{"formula": "zincblende SiGe", "case": "H-vacancy pair (H_i–V_Si), an ordered alloy, charge -2, spin 1/2, about Cs symmetry, nucleus: Si with 4 Ge at 2.41 to 2.47 Å, 2.47 Å from the atom with the most spin, mean of 2 alike", "xc": "DD-PBE0 on HSE06 geometries", "remark": "the isotropic part lacks core polarization", "isotropic hyperfine interaction with the ²⁹Si nucleus [MHz]": -47.2, "²⁹Si anisotropic HFCC A_aniso (A∥ = A_iso + 2A_aniso) [MHz]": -6.60}
{"formula": "underdense amorphous InGaZnO4 of density 5.53 g/cm³", "case": "O atom (bonded to 1 In, 1 Ga and 1 Zn; to 1 In, 1 Ga and 2 Zn without the defect; 3.09 Å from the defect) at an O vacancy (charge +2; the missing O was bonded to 2 In, 1 Ga and 1 Zn; nearest metals Ga at 2.2 Å, In at 2.3 Å, In at 2.6 Å, Zn at 3.7 Å and Zn at 3.7 Å)", "xc": "HSE06 on r2SCAN geometries", "remark": "such values missed their lab check; a learned potential made the glass; includes a lasting rearrangement of the glass", "¹⁷O quadrupole coupling C_Q (eQV_zz/h) [MHz]": 5.05}
{"formula": "gas-phase fragmentation of the TaH2F⁻ anion to H⁻ and neutral TaHF", "xc": "ωB97M-V//ωB97X-D3(BJ)", "remark": "not checked against measurements; a ground state's spin is unsure", "dissociation energy at 0 K [eV]": 3.23}
{"formula": "noncrystalline SiO2 surface with 4.1 OH per 100 Å²", "case": "etch step (*O)3SiF + CF2(g) → (*O)2SiF-CF2-*O (CF2 inserting into the Si-O back bond), at a site with one Si that starts bonded to F at 1.56, O at 1.61, O at 1.62 and O at 1.63 Å, whose 1.61 Å bond breaks, 1.45 nm² cell", "xc": "HSE06-D3(BJ)//r2SCAN+rVV10 with a ωB97M-V cluster correction", "remark": "not checked against measurements; one patch of a glass that a learned potential made; one site of one small amorphous model; the surface is metastable, as it has a lower form", "adsorption energy of the pre-reaction complex (negative if exothermic) [eV]": -0.38, "E(product) − E(separated reactants) [eV]": -0.44}
{"formula": "wurtzite AlN", "sg": "P63mc", "case": "interstitial O, charge +1, 1 unpaired electron, no free-carrier scattering, 1e20 defects/cm³, averaged over directions", "xc": "HSE06 (partly with r2SCAN force constants) + T-matrix and Boltzmann transport", "remark": "the same calculation in r2SCAN missed its lab check on dopants that give free carriers; the defect's scattering is probably a little low; leaves out scattering by the defect's spin or reorientation", "LTC at 300 K with the defect modelled as massless and altering only the interatomic force constants [W m-1 K-1]": 206}
{"formula": "reaction Ti(CH3)Cl3* + Si* → Ti(CH3)Cl2* + SiCl* on Si-terminated C49-TiSi2(021) (axes a < c < b)", "xc": "rev-vdW-DF2", "d_TS(Ti-Cl), breaking bond [angstrom]": 2.39, "Cl-Si separation at the saddle point for the nascent bond [angstrom]": 2.32, "modulus of the imaginary harmonic frequency of the transition structure on a rigid slab [1/cm]": 23, "total net Bader charge of the adsorbed species in the TS geometry [e]": -0.22, "ZPE correction to the forward barrier [eV]": -0.03}
{"formula": "the reaction Al(CH3)3* + RuCl2(CO)3* → Al(CH3)3Cl* + RuCl(CO)3* on Al-terminated RuAl(100)", "xc": "harmonic transition-state theory on optB88-vdW//rev-vdW-DF2", "remark": "the same calculation in rev-vdW-DF2 missed its lab check on barriers; an adsorbate has partly split; no saddle, as the path falls straight to the products", "log₁₀(k_−1/s⁻¹), reverse step, per site with θ = 1 for each reacting adsorbate, T = 300 °C": 8.8}
{"formula": "Os₂Al₃", "sg": "I4/mmm", "case": "Cl substitutional on Al, Al (2a) site", "xc": "r2SCAN meta-GGA", "relaxation volume V_rel calculated with a supercell of 245 lattice sites [Å3]": 5.4, "separation between the defect atom and its nearest Os neighbour [angstrom]": 2.34, "off-centre displacement of the Cl defect atom from its site [angstrom]": 0.62, "QTAIM charge of the Cl defect atom [e]": -0.55}
{"formula": "SiF3I* → SiF3* + I* on the Si-terminated (10-11) surface of hexagonal MoSi2", "xc": "harmonic transition-state theory on rev-vdW-DF2", "remark": "this method missed its lab check on barriers", "log10 k_fwd (s⁻¹) at 200 °C": 8.2, "log10 k_fwd (s⁻¹) at 300 °C": 8.9, "log10 k_fwd (s⁻¹) at 400 °C": 9.4, "log10 of the reactive sticking coefficient at 300 °C": -4.6}
{"formula": "gaseous MoO2Cl(OMe)", "case": "name: chloro(methoxo)dioxomolybdenum", "xc": "ωB97M-V without VV10//ωB97X-D3(BJ)", "dipole moment [D]": 3.51}
{"formula": "Bi-doped 4H-SiC (P6₃mc, 1.3×10²¹ cm⁻³, 2.78% of C sites substituted)", "case": "periodically repeated neutral dopants, h site coordinated by 4 Si, r2SCAN lattice constants of the pristine host, site symmetry 3m, no SOC", "xc": "HSE06 on r2SCAN geometries", "remark": "not checked against measurements; another form is close in energy, and other methods may prefer it; dopant states pin the Fermi level, so the carrier count is an estimate; the valence band edge is ill-defined", "dopant-induced shift ΔE of the lowest-lying sublevel of the majority-spin valence-band edge [eV]": -0.251, "spectral weight carried by the lowest level split from the top of the valence band, for majority spin [%]": 69, "shift of the second-lowest majority-spin VBM-derived level upon doping [eV]": 0.977, "spectral weight of the second-lowest-energy component of the split valence band maximum in the majority-spin channel [%]": 24}
{"formula": "Au_5 on clean Ti-terminated TiN(111)", "case": "lowest-energy structure lying parallel to the surface", "xc": "DFT (PBEsol)", "remark": "includes a change of the slab's own moment; the slab's magnetism may be an artefact", "minimum Au-Au interatomic distance in the cluster [angstrom]": 2.94, "shortest distance to a surface Ti atom [angstrom]": 2.64, "net atomic charge summed over the cluster, Bader method [e]": -3.70, "Hirshfeld-partitioned net spin moment on the supported cluster [μ_B]": 0.0, "E_adh, frozen free-cluster reference (positive = bound) [eV]": 15.05}
{"formula": "Ru", "sg": "P63/mmc", "case": "in biaxial tension in (0001), equal strains in the plane, free along its normal", "xc": "r2SCAN meta-GGA", "strain along the plane normal under 0.8% biaxial strain [%]": -0.4, "strain along the plane normal under 2% biaxial strain [%]": -1.1, "strain along the plane normal under 4% biaxial strain [%]": -2.2, "strain along the plane normal under 6% biaxial strain [%]": -3.4, "strain along the plane normal under 8% biaxial strain [%]": -4.7, "strain along the plane normal under 10% biaxial strain [%]": -6.1}
{"formula": "Cu2O(100) with 5.6 bridging OH per nm² (a model of copper's native oxide)", "case": "reaction CoCp2 → Co(C5H5)* + C5H5* (CoCp2 = bis(cyclopentadienyl)cobalt), 1.43 nm² cell", "xc": "optB88-vdW//r2SCAN+rVV10", "remark": "r2SCAN+rVV10 missed its lab check on barriers; a higher saddle may lie on the way; a lower path may exist; a spin crossing wasn't calculated; its electronic state is in doubt", "ΔE‡ (from the adsorbed state) [eV]": 2.23, "transition-state energy referenced to the reactants at infinite separation [eV]": 1.42}
{"formula": "bare GaAs(110) surface", "case": "reaction Mg (adatom) + Ga (top layer) → Mg (top layer) + Ga (adatom) (an adatom's exchange into the top layer), 1.35 nm² supercell", "xc": "HSE06-D3(BJ)//r2SCAN+rVV10", "remark": "not checked against measurements", "reaction barrier [eV]": 1.13, "reverse reaction barrier [eV]": 0.94}
{"formula": "Si4O5N2 in non-crystalline form", "case": "one Cl2 molecule, site of lowest insertion energy in one supercell, nearest atom of the unperturbed glass 2.42 Å from its center, tightest contact Cl–O 2.84 Å", "xc": "r2SCAN+rVV10", "remark": "not checked against measurements; a learned potential made the glass; for the intact gas, which may also react with the glass", "ΔE_sol (free gas → dissolved state, negative if exothermic) [eV]": -0.17, "solution-energy zero-point correction ΔE_ZPE [eV]": 0.04}
{"formula": "V_O in an Pt(111)/m-HfO2(010)/Pt(111) stack", "case": "in m-HfO2, 4.5 Å from the outermost atomic plane of the electrode at interface 2, coordinated by 3 Hf, 9.4×10¹³ cm⁻²", "xc": "r2SCAN meta-GGA", "remark": "one site in one model", "ΔN_Bader of the electrode due to the defect (positive for electrons gained)": 0.88, "shortest Hf···Hf distance across the vacancy site [angstrom]": 3.62}
{"formula": "reaction Pt(CH3)3(Cp)* → Pt(CH2)(CH3)2(Cp)* + H* on Si-terminated PtSi(011) (axes b < a < c)", "xc": "optB88-vdW//rev-vdW-DF2", "remark": "this method puts whole depositions too far uphill", "ΔE_rxn (species adsorbed separately) [eV]": -2.21}
{"formula": "polar orthorhombic (Pca21) HfO2 with Al on 3.12% of the cation sites and Ta on 3.12% of the cation sites", "case": "stress-free, one quasi-random Hf30AlTaO64 cell, uniform polarization reversal with oxygen crossing the cation planes, through Pbcm", "xc": "r2SCAN meta-GGA", "remark": "the same calculation in r2SCAN+rVV10 missed its lab check; real films switch at far lower fields", "E_c (intrinsic, max. path slope, forward) [MV/cm]": 16.9, "E_c (intrinsic, max. path slope, backward) [MV/cm]": 16.6}
{"formula": "gas-phase dissociation MoOCl(OiPr) → MoCl(OiPr) + O", "xc": "r2SCAN-D4//ωB97X-D3(BJ)", "remark": "not checked against measurements", "bond cleavage energy at 0 K [eV]": 6.85}
{"formula": "non-crystalline Al2O3 with 7.2 surface OH groups per square nanometer", "case": "reaction OH* + Hthd → thd* + H2O (Hthd = 2,2,6,6-tetramethyl-3,5-heptanedione (enol)), 2.22 nm² surface unit cell, gas-phase pressure of 10 Pa", "xc": "transition-state theory on HSE06-D3(BJ)//r2SCAN+rVV10", "remark": "r2SCAN+rVV10 missed its lab check on sticking probabilities; one patch of a glass that a learned potential made; the slab has a lower form", "log10(r_net / s⁻¹) per site at 150 °C, competing reactions neglected": 4.2, "log10(r_net / s⁻¹) per site at 250 °C, competing reactions neglected": 4.1, "log10(r_net / s⁻¹) per site at 350 °C, competing reactions neglected": 3.4, "log10(r_net / s⁻¹) per site at 450 °C, competing reactions neglected": 2.7}
{"formula": "C–C scission step star-C4* → CCC* + C* on the Si-terminated (111) facet of NiSi2", "case": "star-C4: three bare carbon atoms around a fourth", "xc": "harmonic transition-state theory on RPBE//rev-vdW-DF2", "remark": "the surface itself rearranges; the barrier may be far too high, as the path may not begin at the reactant's lowest pose", "log10 k_fwd (s⁻¹) at 200 °C": 7.9, "log10 k_fwd (s⁻¹) at 300 °C": 8.9, "log10 k_fwd (s⁻¹) at 400 °C": 9.7, "log₁₀(k_−1/s⁻¹), reverse step, per site with θ = 1 for each reacting adsorbate, T = 300 °C": -1.2}
{"formula": "initially clean asymmetric-dimer Si(100)-p(2×2) with HBr added to a coverage of 5.1 × 10¹⁴ cm⁻²", "case": "recoil ejection of Br from the surface, T = 0 K, cell area A = 1.18 nm², outward recoil ⊥ surface, outermost Br bound to 1 surface Si", "xc": "PBEsol on r2SCAN geometries", "remark": "the same calculation in r2SCAN missed its lab check on differences between elements' cohesive energies", "neutral Br removal energy at frozen geometry [eV]": 3.90}
{"formula": "CCH2CHC adsorbed on the Ir (211) facet", "xc": "optB88-vdW//rev-vdW-DF2", "remark": "the same calculation in rev-vdW-DF2 missed its lab check", "formation energy referenced to gas-phase CH4 and H2 [eV]": 3.36}
{"formula": "gas-phase reaction HfI4 + SiH3OH → Hf(OSiH3)I3 + HI", "case": "second reactant: a molecular model of a lone silanol, in its smallest model; surface modeled: silica", "xc": "ωB97X-D3(BJ)", "Hf–I interatomic distance for the bond that reacts in the first reactant [angstrom]": 2.64, "first-reactant Mayer bond order for the Hf–I bond that undergoes reaction": 1.26, "q(Hf) (Hirshfeld, reactant 1) [e]": 0.39, "H–O bond length (reacting bond, second reactant) [angstrom]": 0.96, "Mayer bond order in reactant 2 of the H–O bond involved in the reaction": 0.94}
{"formula": "clean (110) surface of tungsten", "case": "surface W atom (bonded to 10 W, and to F of the adsorbate; level with the adsorbate-free surface's top heavy atom; one of 4 alike) beside reacted NF3 (split into N (on W) and 3 × F (on W)), at a coverage of 0.88/nm²", "xc": "r2SCAN+rVV10", "remark": "other products may be lower", "minimum bond distance r_min(W–W) [angstrom]": 2.62, "max. W-W bond distance [angstrom]": 3.21, "d(W–F_ads) [angstrom]": 2.12}
{"formula": "VSi2 (vanadium disilicide)", "sg": "P6_222", "case": "isolated 0.84 nm thick (0001) slab, 4 ML, T = 300 K, I ∥ [10-10]", "xc": "r2SCAN meta-GGA", "remark": "not checked against measurements; magnetic here, unlike the bulk, perhaps spuriously", "ballistic conductance per unit width at E − E_F = -0.2 eV [G₀/nm]": 2.98, "ballistic conductance per unit width at E − E_F = -0.1 eV [G₀/nm]": 2.64, "ballistic conductance per unit width at E − E_F = +0.1 eV [G₀/nm]": 3.60, "ballistic conductance per unit width at E − E_F = +0.2 eV [G₀/nm]": 4.87}
{"formula": "the reaction MoH2(cyclo[C(CH2CH2)CHCHCHCH])(EtCp)* → MoH2(EtCp)* + cyclo[C(CH2CH2)CHCHCHCH]* on Mo(110)", "xc": "rev-vdW-DF2", "remark": "this method puts whole depositions too far uphill", "ΔE_rxn (species adsorbed separately) [eV]": -0.46}
{"formula": "the gas-phase reaction CHCCHO → CHCCO + H", "xc": "rev-vdW-DF2//PBE0-D3(BJ)", "enthalpy change for the reaction at 298 K [kJ/mol]": 339.4}
{"formula": "α-gallium(III) oxide", "sg": "R-3c", "case": "H interstitial (H_i), +1 charge state, 1 × 10²⁰ defects per cm³, excluding scattering by free carriers, isotropic average", "xc": "r2SCAN + T-matrix and Boltzmann transport", "remark": "this method missed its lab check on dopants that give free carriers; the defect's scattering is probably a little low", "LTC at 300 K with the defect modelled as massless and altering only the interatomic force constants [W m-1 K-1]": 15.4}
{"formula": "monoclinic (P21/c) ZrO2 with Al on 12.5% of the cation sites, Ge on 6.25% of the cation sites and compensating vacancies on 3.12% of the O sites", "case": "stress-free, one quasi-random Zr26Al4Ge2O62 cell", "xc": "r2SCAN+rVV10", "effective coordination number of oxygen": 3.0, "mean O bond length [angstrom]": 2.060}
{"formula": "bond scission of adsorbed CFC(O)O that gives CC(O)O* and F* on rhodium (211)", "xc": "RPBE//rev-vdW-DF2", "remark": "not checked against measurements", "ΔE_rxn (species adsorbed separately) [eV]": -1.23}